Simulation summary

We ran vdW-DF2 on AsH3 on unpassivated, bare Cu(111) (coverage 1.14 per nm², intact) and found that its closest bonding distance of adsorbate As to surface Cu is 2.65 angstrom.